| compound | space group | system | theory | remark | result |
|---|---|---|---|---|---|
| O vacancy in the vicinity of the a-In3GaZn2O8/a-Al2O3 interface | - | layer: amorphous Al2O3, distance from interface 2: 0.4 Å, bonded atoms: 2 Al + 2 Zn | r2SCAN | one site in one model; a lower structure may be missing; the same calculation in HSE06 missed its lab check | effective Hubbard correlation energy U of the defect at charge +1 -2.03 eV |
| CH3NC* dissociation to CH2NC* + H* at the (0001) surface of cobalt | - | - | r2SCAN+rVV10//rev-vdW-DF2 | the same calculation in rev-vdW-DF2 missed its lab check | activation energy from the adsorbed reactant 1.10 eV |
| H_i in low-density a-InGaZnO4 (ρ = 4.75 g/cm³) | - | structure 4, 168 atoms per cell | DD-PBE0 | a learned potential made the glass; the activation energy is too high, to judge by measurements | percolation threshold energy for long-range hopping above the most stable site, charge state +1 1.63 eV |
| gaseous SiH3I | - | name: iodosilane | CCSD(T)//ωB97X-D3(BJ) | - | vertical IP 9.77 eV; IE_ad 9.49 eV |
| gas-phase dissociative electron attachment e⁻ + YH(OMe)2 → YH(OMe)⁻ + OCH3 | - | - | B2GP-PLYP-D3(BJ)//ωB97X-D3(BJ) | not checked against measurements | 0 K thermochemical threshold energy 4.20 eV |
| P substituting for Al at the Σ11 (113)[1-10] symmetric tilt grain boundary in L12 Al3Sc | - | 1.81 solute atoms per nm² | PBEsol + Landauer transport | the same calculation in r2SCAN missed its lab check on pure metals' clean boundaries; may not be converged | RA_doped − RA_clean -0.050 fΩ m²; AR 1.67 fΩ m²; R̄ 49.0 %; Landauer–Büttiker conductance per unit area 0.2939 ×10¹⁵ S/m² |
| Si-terminated fluorite NiSi2(111) / 7 atomic planes of Ti-terminated rock-salt TiN(111) / Si-terminated fluorite NiSi2(111) junction | - | stack listed bottom to top, 7:12:7 surface unit cells, maximum strain 1.9%, twist between close-packed rows of successive crystals 11° then 11°, leads twinned | RPBE | the same calculation in r2SCAN missed its lab check; an idealized interface | adhesive work between TiN and the NiSi2 above it 2.84 J m-2 |
| amorphous 1:1:4 indium-gallium-zinc oxide | - | H atom (neighbours Zn at 1.57 Å (which has 3 O), In at 1.95 Å (4 O); nearest O at 2.34 and 2.54 Å) at an O vacancy holding one H (charge 0; as H on metal; the missing O was bonded to 2 In and 2 Zn; nearest metals In at 1.9 Å, In at 2.2 Å, Zn at 2.3 Å, Zn at 2.5 Å and In at 3.5 Å) | HSE06 on r2SCAN geometries | not checked against measurements; a learned potential made the glass; it may ionize in a larger cell; this form is never the stable one in HSE06 | isotropic hyperfine coupling a_iso(¹H) 5 MHz; smallest-magnitude eigenvalue of the ¹H hyperfine matrix 3.5 MHz; principal ¹H hyperfine coupling constant of intermediate magnitude 4.2 MHz; largest-magnitude principal value of the ¹H hyperfine tensor 7.4 MHz |
| monoclinic Ga2O3 | - | Ag(Ga) center, gallium site having 6 oxygen neighbours, mean distance 2.00 Å, excess of spin-up over spin-down worth 2 μB at charge 0 and 1 μB at charge -1 | DD-r2SCAN | - | total mass-weighted distortion ΔQ (0/-1) 2.05 amu^½ Å; max. atomic displacement, 0/-1 0.26 Å |
| Ru(0001) (clean surface) | - | reaction [C4H9S]* + Hf(OtBu)4 → OtBu* + [C4H9S]Hf(OtBu)3 (Hf(OtBu)4 = tetrakis(tert-butoxo)hafnium) at a full inhibitor layer of butanethiol (bound by BuSH → C4H9S* + ½ H2; 5.7 per nm²), less one molecule per cell,, at a gas pressure of 10 Pa, in a 1.57 nm² simulation cell | transition-state theory on optB88-vdW//r2SCAN+rVV10 | not checked against measurements; a surface atom is drawn up, over an unknown barrier; an inhibitor lifts off the surface, over an unknown barrier; from a constrained structure, not a true saddle; the final products' energy is unknown; with estimated vibrations | base-10 logarithm of the per-site net rate in s⁻¹ at 150 °C, assuming no competing reactions -65.1; base-10 logarithm of the per-site net rate in s⁻¹ at 250 °C, assuming no competing reactions -53.6; base-10 logarithm of the per-site net rate in s⁻¹ at 350 °C, assuming no competing reactions -45.9 |
| Al adatom on bare GaN(10-10) | - | - | transition-state theory on PBEsol with r2SCAN+rVV10's prefactor | the same calculation in r2SCAN+rVV10 missed its lab check on barriers; the prefactor is assumed, and may be tenfold off | hopping rate per path in the second easiest direction at 25 °C 4e-12 s⁻¹; hopping rate per path in the second easiest direction at 100 °C 2.6e-07 s⁻¹; hopping rate per path in the second easiest direction at 250 °C 0.081 s⁻¹; hopping rate per path in the second easiest direction at 400 °C 90 s⁻¹ |
| polar orthorhombic (Pca21) Hf0.5Zr0.5O2 with Cd on 6.25% of the cation sites and compensating vacancies on 3.12% of the O sites | - | stress-free, one quasi-random Hf15Zr15Cd2O62 cell, lowest unconstrained path found for polarization reversal in 32 formula units | HSE06 on r2SCAN+rVV10 geometries | not checked against measurements | polarisation switching barrier 37.6 meV per formula unit |
| Si(100) 2×1 with both atoms of every dimer bearing one Cl | - | etch step (*Si)2(*SiCl)Si• + CH3Cl(g) → (*Si)2(*SiCl)SiCl + CH3(g) (the dangling bond taking Cl from CH3Cl), 1.18 nm^2 surface supercell | transition-state theory on HSE06-D3(BJ)//r2SCAN+rVV10 with a ωB97M-V cluster correction | r2SCAN+rVV10 missed its lab check on barriers; semilocal DFT tends to lower or remove radicals' barriers | log10 of the rate per empty site in s⁻¹ for gas-phase reactant at 1 Torr crossing the barrier at 25 °C -1.7; log10 of the rate per empty site in s⁻¹ for gas-phase reactant at 1 Torr crossing the barrier at 250 °C 0.3; log10 of the rate per empty site in s⁻¹ for gas-phase reactant at 1 Torr crossing the barrier at 600 °C 1.6; base-10 logarithm of the forward rate constant in s⁻¹ at 25 °C, with the adsorbed state as the initial state 3.9; base-10 logarithm of the forward rate constant in s⁻¹ at 250 °C, with the adsorbed state as the initial state 7.5; base-10 logarithm of the forward rate constant in s⁻¹ at 600 °C, with the adsorbed state as the initial state 9.5 |
| the gas-phase dissociative electron attachment e⁻ + PFCl2 → PCl2⁻ + F | - | - | r2SCAN-D4//ωB97X-D3(BJ) | not checked against measurements | 0 K thermochemical threshold energy 3.49 eV |
| pyridine adsorbed on bare Cu2O(111) | - | coverage 0.81 per nm², intact | HSE06-D3//r2SCAN+rVV10 | - | adsorbate binding energy E_b (more negative = stronger binding) -1.92 eV |
| β-Si3N4(0001) with 6.0 NH2 and 6.0 NH per nm² | - | Si atom (in H2ISi; bonded to 2 H and I, and to N of the surface) of the adsorbed product of the step N-H* + SiH2I2 → N-SiH2I* + HI, coverage 0.67 per nm² | HSE06 ΔSCF on r2SCAN+rVV10 geometries | not checked against measurements; the product may have lower forms | Si 2p3/2 CLS (reference: Si bonded to 2 H and 2 I in SiH2I2 gas) -2.35 eV |
| gaseous SeH(OEt)⁻ | - | doublet, anion of: ethoxohydridoselenium | ωB97X-D3(BJ) | - | Hirshfeld charge of the selenium atom -0.42 e; Hirshfeld charge q of the H atom bonded only to the central Se -0.01 e; q_Hirshfeld(OEt) -0.57 e; Hirshfeld spin population ρ_spin(Se) 0.56; Hirshfeld spin population ρ_spin of the single-atom H substituent on the central Se 0.01; ethoxy group spin population (Hirshfeld) 0.42 |
| SiF3I* -> SiF3* + I* on PtSi(011) with Si termination, in the b < a < c setting | - | - | rev-vdW-DF2 | this method missed its lab check | activation energy from the adsorbed reactant 0.31 eV; apparent activation energy relative to the gas-phase reactant -0.03 eV |
| InPtLu | P-62m, No. 189 | r2SCAN-optimized geometry | r2SCAN + Boltzmann transport with a constant mean free path | this method missed its lab check; so anisotropic that a polycrystal's value can lie far from the mean | ordinary low-field Hall coefficient R_H for B ∥ a at 295 K (negative for electrons) 1.58 ×10⁻¹⁰ m³/C; ordinary Hall resistivity per unit field ρ_H/B at 295 K for weak B along c (negative for electron-like conduction) 8.52 ×10⁻¹⁰ m³/C; ordinary R_H at 295 K (low-field limit, directional average, negative if electron-like) 3.89 ×10⁻¹⁰ m³/C |
| diamond-cubic Ge | Fd-3m | interstitial H, charge +1, no free-carrier scattering, 1e20 defects/cm³ | PBEsol (partly with r2SCAN force constants) + T-matrix and Boltzmann transport | the same calculation in r2SCAN missed its lab check on dopants that give free carriers; the host's gap nearly or wholly closes in this functional; rough, as an atom is too loosely held to be harmonic | κ_L reduction at 300 K 15 %; extra thermal resistivity at T = 300 K 3.6 m K/kW |
| aqueous Si–Ge scission in a Si(GeH3)(OH)2-GeH3 cluster used to model SiGe (H2O as the attacking species, F⁻ as the assisting anion) | - | 3 additional explicit waters, etchant concentration 1 mol/L, associative mechanism, alternative to the lowest-energy path located | PBE0-D3(BJ)/SMD//B3LYP-D4 | this method missed its lab check; ωB97M-V's barriers for Ge and SiGe are far above those from measured etch rates | largest free energy barrier at 25 °C measured from the reactants or any preceding minimum 59.9 kJ mol⁻¹ |
| the Al vacancy on Al/Cu-terminated D513 Cu2Al3(11-20) | - | ideal cut | RPBE | not checked against measurements; this ideal face wouldn't be stable in equilibrium | effective formation energy for the stoichiometric composition of the bulk at 300 °C, relative to that bulk 0.57 eV |
| MoCl on Mo(321) with 16.2 preadsorbed Si atoms per nm² | - | cell cross-section 1.11 nm^2 | RPBE//rev-vdW-DF2 | the same calculation in rev-vdW-DF2 missed its lab check on clean surfaces; an adsorbed state may be short-lived | change in E_ads with respect to the pristine surface (positive = less strongly bound) 0.28 eV |
| amorphous 3:2:1 indium-gallium-zinc oxide | - | O atom (bonded to 2 In and 1 Zn; 3.65 Å from the defect) at interstitial H (charge -1; as a hydroxyl; nearest metals In at 2.6 Å, In at 2.7 Å, In at 2.9 Å, In at 2.9 Å and Ga at 3.2 Å) | LAK on r2SCAN geometries | such values missed their lab check; a learned potential made the glass; it may ionize in a larger cell; metals trap two of the electrons, and in HSE06 such forms are almost never as stable as charge +1; the sign means little, as η is near 1 | ¹⁷O NMR quadrupolar coupling parameter C_Q -3.70 MHz |